First-principles data

* c-silicon, Sn<sub>Si</sub>-S<sub>Si</sub>, charge +1, spin 1/2, about C3v symmetry, nucleus: Si with 4 Si at 2.35 to 2.37 Å, 3.76 Å from the atom with the most spin, mean of 6 alike: DD-PBE0 on HSE06 geometries (remark: probably depends on the cell's size; the isotropic part lacks core polarization) isotropic part of the ²⁹Si hyperfine tensor -13.8 MHz, ²⁹Si dipolar hyperfine coupling T (A∥ = a<sub>iso</sub> + 2T) -0.81 MHz
* hydroxylated α-Al2O3(0001), with 5.1 terminal OH and 5.1 bridging OH per nm², recoil ejection of Al(OH) from the surface, 1.37 nm² cell, 0 K, initial velocity along the outward normal given to the whole Al(OH) unit, which is anchored by 3 Al-O bonds and whose Al sits 2.31 Å below the top atom: PBEsol on r2SCAN geometries (remark: not checked against measurements) neutral Al(OH) removal energy at frozen geometry 10.83 eV
* Pd(111) + 1.0 Br nm⁻² (terrace), etch step *Pd + *Br → PdBr(g) (the Pd is an adatom, and takes Br from the terrace), in-plane supercell area: 1.05 nm2: rev-vdW-DF2//r2SCAN+rVV10 (remark: not checked against measurements; its electronic state is in doubt; the open-shell product is less sure) ΔE to the separated products 3.33 eV, product desorption energy 3.31 eV
* the reaction CH3OH* → CH3O* + H* on Ir(111) precovered with 3.1 acac per nm², 1.61 nm² cell, acac: acetylacetonate: RPBE//rev-vdW-DF2 (remark: the layer has a lower arrangement that the search missed; the layer rearranges into a higher form than its reference, and a lower one may exist; the search may have missed a lower arrangement of the layer) forward activation barrier from the adsorbed reactant 1.41 eV, E<sub>TS</sub> relative to the gas-phase reactant 1.48 eV
* subsurface interstitial S under the Si-terminated IrSi(011) surface, axes b < a < c, 1.3 S atoms/nm², most stable site 2.15 to 4.3 Å deep: rev-vdW-DF2 (remark: this method missed its lab check on pure metals; a whole plane shifted sideways, so it may depend on the slab's size) S absorption energy relative to H<sub>2</sub>S(g) − H<sub>2</sub>(g) (negative if exothermic) 2.46 eV, energy relative to the S adatom 3.73 eV
* ordered Hf<sub>0.5</sub>Zr<sub>0.5</sub>O<sub>2</sub> (space group Pc), W<sub>Hf</sub>-Sr<sub>Hf</sub>, polar orthorhombic phase, Hf and Zr in alternate (001) planes, charge +1, spin 1/2, about C1 symmetry, nucleus: O with 1 Hf at 2.08 Å, 1 O at 2.08 Å, 1 Zr at 2.10 Å and 1 Sr at 2.32 Å, with the most spin: hybrid DFT (HSE06) (remark: this charge is never the stable one) integrated p spin density inside the atomic PAW sphere 0.512 electrons
* gaseous InO2, name: indium dioxide: binary-encounter-Bethe (BEB) theory on G0W0 levels//ωB97X-D3(BJ) (remark: this method missed its lab check) peak value of the total electron ionisation cross-section Q<sub>ion</sub> 7.74 Å²
* aluminum volume diffusion in crystalline fcc rhodium: DFT-PBEsol (remark: the same calculation in r2SCAN missed its lab check) relative energy of substitutional Al, referenced to the most stable Al state there 0.00 eV, substitutional aluminum–rhodium vacancy pair energy relative to the most stable aluminum state there 2.00 eV
* bare monoclinic ZrO2(-111), ordered monolayer of the sulfonic acid C6H6O3S (R-SO3H → RSO3* + H*, R = phenyl, H* on a surface anion): optB88-vdW on rev-vdW-DF2 geometries (remark: this kind of calculation missed its lab check) surface coverage giving the lowest energy per molecule, out of 2.25 and 4.51 2.25 molecules/nm²
* a 3-atom Pt cluster on β-Si3N4(10-10) with 4.5 NH2 and 4.5 NH per nm², lowest form found, unreacted with the surface: DFT-PBEsol (remark: the same calculation in r2SCAN+rVV10 missed its lab check; an atom lies within the surface; may include a change of the surface itself) energy gain per atom on clustering of isolated adatoms (positive if clustering is favorable) 0.98 eV, ΔE for detaching one adatom to infinite separation on the surface 2.51 eV
* clean β-Ga<sub>2</sub>O<sub>3</sub>(010) slab, Al atom (in C4H10Al; bonded to 2 C, and to 2 O of the surface) of reacted AlEt3 (split into C4H10Al (on Ga and O) and C2H5 (on Ga)), at a coverage of 0.73/nm²: HSE06 ΔSCF on r2SCAN+rVV10 geometries (remark: not checked against measurements; the surface is metastable, as it has a lower form; other products may be lower) Al 2p3/2 CLS (reference: Al coordinated to 3 C in a free Et3Al molecule) 1.02 eV
* bare Al(111) surface, band of the antisymmetric Mo-Cl stretch of Cl bonded to Al and Mo (mixed with the antisymmetric Al-Mo stretch of Mo bonded to four Al and four Cl; Al-Cl stretch of Cl bonded to Al and Mo; one mode per cell) at the reacting site after the step MoCl5 → MoCl4* + Cl*, slab model with a cell area of 1.1 nm²: rev-vdW-DF2 (remark: not checked against measurements; the product may have lower forms) IR intensity per cell with the field normal to the surface 5.9 km/mol
* Cl_i point defect near the interface of a-Al<sub>2</sub>O<sub>3</sub> on a-InGaZnO<sub>4</sub>, 0.9 Å into the amorphous InGaZnO4 from interface 1, bonded to 1 Ga + 1 Zn at charge +1, bonded to 1 Ga + 1 Zn at charge -1, Fermi level at the VBM of amorphous InGaZnO4, against Cl2 molecules: hybrid DFT (HSE06) (remark: one site in one model; includes a wider rearrangement of the stack; the defect moves or rebonds away from this site; not checked against measurements) ΔH<sub>f</sub> (q = +1) -0.69 eV, ΔH<sub>f</sub> (q = 0) 0.99 eV
* interstitial Ir in amorphous Y<sub>2</sub>O<sub>3</sub>, charge state q = 0, lowest-energy site per supercell, averaged over supercells: PBEsol on r2SCAN geometries (remark: not checked against measurements; a learned potential made the glass) heat of solution relative to bulk Ir 2.78 eV, solution energy relative to a free iridium atom -5.60 eV
* (0001) face of ruthenium with 25% of its hcp hollows filled by oxygen in a 2×2 superstructure, surface Ru atom (bonded to 9 Ru, and to 2 C of the adsorbate; 1.0 Å below the adsorbate-free surface's top heavy atom) beside intact adsorbed Pt(MeCp)Me3, at a coverage of 0.99/nm²: PBEsol ΔSCF on r2SCAN+rVV10 geometries (remark: its lab check passed, but had no case like this; partly dissociated, with a bond stretched by over 18%) BE(Ru 3d5/2) relative to the Fermi edge with single-line experimental calibration 279.64 eV, ΔBE(Ru 3d5/2) vs. the substrate peak -0.35 eV
* silicon carbide (space group P6<sub>3</sub>mc), interstitial lithium at the basal 30° Shockley partial with an carbon core, 4H polytype, Burgers vector 1/3⟨1-100⟩, line along ⟨11-20⟩, glide plane (0001), core structure: glide set, with its core atoms paired along the line, one defect per 12.3 Å of line: DFT (r2SCAN) shortest interatomic distance from Li in the bulk crystal (charge state +1) 1.89 Å, Löwdin charge of Li in the bulk, charge state +1 0.79 e
* α-cristobalite SiO2(101) with 4.9 single silanols per nm², reaction O-Mg(C5H5)* + O3 → O-Mg(C5H5O3)* (oxidant's insertion; following O-H* + MgCp2 → O-Mg(C5H5)* + CpH; the grafted Mg is bonded to one O and one OH of the surface), 1.63 nm² cell: r2SCAN+rVV10 ZPE(adsorbed state before reaction) − ZPE(separated reactants) 0.03 eV
* wurtzite BeO (space group P63mc), Ti migration by the interstitial mechanism, path: the lowest for long-range travel within one plane, charge +2: hybrid DFT (HSE06) (remark: the supercell may bias an open shell's anisotropy; not checked against measurements) biaxial strain sensitivity of the activation energy for migration, (001) plane, tension positive 81 meV/%, (∂E<sub>m</sub>/∂ε)_min over orientations, uniaxial stress along [100], tension positive -20 meV/%, maximum strain derivative of the migration barrier over orientations, uniaxial stress along [100] (tensile strain positive) 67 meV/%
* hydroxylated bixbyite In<sub>2</sub>O<sub>3</sub>(111) surface with a bridging OH density of 3.4 nm⁻², reaction O-H* + Ti(NMe2)4 → O-Ti(NMe2)3* + HNMe2 (first ligand exchange), 1.78 nm² simulation cell: r2SCAN+rVV10 (remark: not checked against measurements; other bonds change too) ΔE<sub>rxn</sub> from the separated reactants to the separated products -1.90 eV, energy of reaction from isolated reactants to adsorbed products, before any product desorbs -2.59 eV, desorption energy of the gaseous product 0.69 eV
* a single Ga adatom on bare InAs(110): HSE06+D3(BJ)//r2SCAN+rVV10 (remark: the same calculation in r2SCAN+rVV10 missed its lab check on metal adatoms) adatom binding energy relative to the free atom (negative = bound) -2.005 eV
* short-circuited IrAl(110)/HfO<sub>2</sub>(001)/IrAl(110) capacitor with a ferroelectric Pca2_1 film, 8 cation planes thick, CsCl-type IrAl strained to fit the film, abrupt single-domain model, polarization counted from cubic fluorite, polarized from bottom to top, with one O moved from the film's outermost layer into the electrode at the top interface, one per 79 Å², neutral cell, planes counted from the interface that the polarization points away from: r2SCAN+rVV10 (remark: not checked against measurements) avg. cation Bader charge, cation plane no. 7 2.65 e, avg. cation Bader charge, cation plane no. 8 2.38 e
* a-GaZnO (Ga:Zn = 1:1), O atom (bonded to 2 Ga and 2 Zn; 3.38 Å from the defect) at an O vacancy with one H 2.5 Å away (charge -1; as H on metal; the missing O was bonded to 1 Ga and 2 Zn; the metals nearest to the vacant site are Ga at 1.6 Å, Zn at 1.7 Å, Zn at 2.2 Å, Ga at 2.9 Å and Ga at 3.3 Å): DFT (r2SCAN) (remark: such values missed their lab check; a learned potential made the glass; metals trap two of the electrons) ¹⁷O NMR quadrupolar coupling parameter C_Q -4.34 MHz, asymmetry parameter of the nuclear quadrupole interaction 0.53
* single Sc atom on Se-deficient freestanding monolayer InSe, one Se atom removed from the top surface, at its adsorption site for approach from above: r2SCAN+rVV10 net Bader charge of Sc 1.38 e, Hirshfeld magnetic moment of Sc 0.57 μB, net spin moment 1 μB, minimum Sc–Se distance 2.67 Å, minimum Sc–In distance 2.86 Å
* amorphous La2Si2O7, reaction Si-O + H2S → Si-SH + H-O of one molecule with one Si-O bond, at one 1.58 Å bond picked for a low product, with the attacked Si bonded to 4 O, and the leaving O to 1 Si and 2 La at angles of 103° and 147° to the bond: r2SCAN on r2SCAN+rVV10 geometries (remark: the same calculation in r2SCAN+rVV10 missed its lab check on reaction energies; a learned potential made the glass; other bonds change too; the search is unsure in glasses with a metal; the molecule falls apart with no barrier; the attacked bond doesn't fully break) E(product) − E(empty glass) − E(free molecule) 1.03 eV
* H-terminated Ge(100)-(2×1), one H per dimer atom, etch step I(g) → I (on its neighbour Ge), with the surface's Ge-Ge (the named bond) parted, and Ge-H formed (the first reaction of I• near the Ge-Ge dimer bond of (*Ge)2(*GeH)GeI), in-plane supercell area: 1.28 nm2: rev-vdW-DF2//r2SCAN+rVV10 (remark: not checked against measurements; its electronic state is in doubt; without the halogen atom's spin-orbit coupling) reaction energy relative to the separated reactants -1.26 eV
* amorphous In-Zn oxide (In:Zn = 1:1), In atom (bonded to 5 O; 3.61 Å from the defect) at interstitial H (charge -1; as H on metal; nearest metals Zn at 1.6 Å, Zn at 1.6 Å, In at 2.9 Å, In at 2.9 Å and In at 3.2 Å): HSE06 on r2SCAN geometries (remark: such values missed their lab check, which had only other elements; a learned potential made the glass; usually not the lowest form at this charge; includes a lasting rearrangement of the glass) ¹¹⁵In NMR quadrupolar coupling parameter C_Q 204 MHz
* pristine (-111) facet of m-HfO<sub>2</sub>, Si atom (bonded to 4 F, and to O of the surface) of intact adsorbed SiF4, at a coverage of 0.76/nm²: HSE06 ΔSCF on r2SCAN+rVV10 geometries (remark: not checked against measurements; at best metastable, as a reacted form is lower) Si 2p3/2 binding energy shift relative to Si bonded to 4 F in gas-phase SiF<sub>4</sub> -2.97 eV
* balanced reaction 5 Ti(CH<sub>3</sub>)Cl<sub>3</sub> + 11 Si<sub>2</sub>H<sub>6</sub> → Ti<sub>5</sub>Si<sub>3</sub> + 15 SiH<sub>3</sub>Cl + 4 SiH<sub>4</sub> + 5 CH<sub>4</sub> (solid Ti<sub>5</sub>Si<sub>3</sub>, all other species gaseous): r2SCAN+rVV10//rev-vdW-DF2 (remark: this method missed its lab check, putting depositions too far uphill) reaction energy (electronic) -4.63 eV, free energy of reaction, ΔG<sub>r</sub>, at 200 °C and a partial pressure of 1 bar for each gas -7.77 eV, free energy of reaction, ΔG<sub>r</sub>, at 300 °C and a partial pressure of 1 bar for each gas -8.47 eV, free energy of reaction, ΔG<sub>r</sub>, at 400 °C and a partial pressure of 1 bar for each gas -9.13 eV
* unsupported ML h-BN, one impact of a neutral 5 eV Cl atom, incident along the surface normal, aim point 0.1 Å from the topmost B, trajectory 0.10 Å from a top B and 1.38 Å from a top N, T = 0 K, depth measured down from the topmost host atom (negative above): r2SCAN molecular dynamics (remark: one trajectory, not a mean) kinetic energy carried by the projectile 1.3 fs into the trajectory 5.24 eV, kinetic energy carried by the projectile 13.1 fs into the trajectory 5.24 eV, kinetic energy carried by the projectile 24.9 fs into the trajectory 4.91 eV, kinetic energy carried by the projectile 39.2 fs into the trajectory 1.45 eV, kinetic energy carried by the projectile 41.2 fs into the trajectory 0.79 eV, kinetic energy carried by the projectile 81.5 fs into the trajectory 0.58 eV
* Mg_5 cluster on the clean RuO<sub>2</sub>(110) surface, most stable configuration found, no reaction with the surface: DFT-PBEsol (remark: the same calculation in r2SCAN+rVV10 missed its lab check; a larger cell may hold a lower, longer shape; rests on an intact structure that is metastable against reacting with the surface; the slab's magnetism may be an artefact) energy gain per atom on clustering of isolated adatoms (positive if clustering is favorable) -0.05 eV, ΔE for detaching one adatom to infinite separation on the surface -0.60 eV, energy per atom relative to the bulk metal -1.24 eV, binding energy per atom relative to free atoms (positive = bound) 2.96 eV, energy cost of dividing into two surface-bound clusters with 3 and 2 atoms -0.67 eV
* H-covered Si(001)-2×1, strained by −1.5% in its plane, neutral N atom on Si's site, 2.29 nm² cell: rev-vdW-DF2//r2SCAN+rVV10 (remark: r2SCAN+rVV10 missed its lab check; includes a rearrangement of the surface; the dopant has lost some of that site's bonds) segregation energy from the ninth to the second atomic layer, negative if favourable -0.69 eV
* amorphous MgSiO3, reaction Si-O + H2 → Si-H + H-O of one molecule with one Si-O bond, at one 1.56 Å bond picked for a low transition state, with the attacked Si bonded to 4 O, and the leaving O to 1 Si and 1 Mg at an angle of 144° to the bond: rev-vdW-DF2 on r2SCAN+rVV10 geometries (remark: barely checked against measurements; a learned potential made the glass; probably about 0.2 eV too low, to judge by coupled cluster on molecules; the search is unsure in glasses with a metal; includes the molecule's move from another atom, where it may react more easily; the attacked bond doesn't fully break) E<sub>TS</sub> − E(lowest state of the molecule beside the bond) 1.71 eV